formula; system; functional; remark; result
low quartz (silicon dioxide); O–Hf complex (O_i–Hf_Si), q = 0; r²SCAN; such values missed their lab check; "initial-state Si 2p core-level binding energy shift relative to the pristine crystal for an atom 4.0 Å from the defect center -0.22 eV; initial-state O 1s core-level binding energy shift relative to the pristine crystal for an atom 4.1 Å from the defect center -0.01 eV"
c-silicon; Na–Ge complex (Na_i–Ge_Si), q = +1; r²SCAN; "such values missed their lab check; one k-point can split like atoms by about 0.3 eV; the frozen core may make Si's shifts 10 to 20% too large"; "initial-state chemical shift of the Si 2p binding energy with respect to the defect-free host, averaged over 3 atoms located 2.3 Å from the center of the defect 0.47 eV; initial-state chemical shift of the Si 2p binding energy with respect to the defect-free host, averaged over 3 atoms located 3.2 Å from the center of the defect 0.55 eV; initial-state Si 2p core-level binding energy shift relative to the pristine crystal for an atom 3.6 Å from the defect center 0.37 eV; initial-state chemical shift of the Si 2p binding energy with respect to the defect-free host, averaged over 3 atoms located 3.7 Å from the center of the defect 0.44 eV; initial-state Si 2p core-level binding energy shift relative to the pristine crystal for an atom 4.0 Å from the defect center 0.24 eV; initial-state chemical shift of the Si 2p binding energy with respect to the defect-free host, averaged over 3 atoms located 4.8 Å from the center of the defect 0.22 eV"